Calculated properties

We ran r2SCAN on siderite (FeCO3) (space group R-3c) and found that its shear modulus μ is 39 GPa and its elastic modulus is 107 GPa. Experiment gives it a shear modulus of 51 GPa (siderite). Experiment gives FeCO3 (siderite, R-3c) a Young's modulus of 125 GPa (film, 298 K, average, polycrystalline corrosion scale grown on carbon steel, Vickers micro-indentation).